Q: What does SevenNet-0 (machine-learned potential) give for HfMgO6ScY (R3)?
A: The average volume per atom is 12.5 A^3/atom.

Q: What does PET-OMat-S+D3(BJ) (machine-learned potential) give for hafnium trisulfide (HfS3) (P21/m) (+4.5% uniaxial deformation along [010])?
A: The average volume per atom is 20.2 A^3/atom.

Q: What does r²SCAN+SOC give for MoPtTaZn (Pmmm)?
A: The average volume per atom is 15.4 A^3/atom.

Task: estimate the r²SCAN+D3(BJ) result for As4OS3 (P1) ((001) in-plane biaxial strain of +1.5%).
Answer: average volume per atom 22.8 A^3/atom

Task: estimate the SevenNet-0 (machine-learned potential) result for AlGaS3 (Cc).
Answer: average volume per atom 22.4 A^3/atom

Q: What does HSE give for F2NbO8TaZr2 (P2) ((001) in-plane biaxial strain of +1.5%)?
A: The average volume per atom is 13.5 A^3/atom.

Q: What does r²SCAN give for AgCu2Al4 (I4/mmm)?
A: The average volume per atom is 15.4 A^3/atom.

Task: estimate the r²SCAN result for zinc-blende MnN (F-43m).
Answer: average volume per atom 9.5 A^3/atom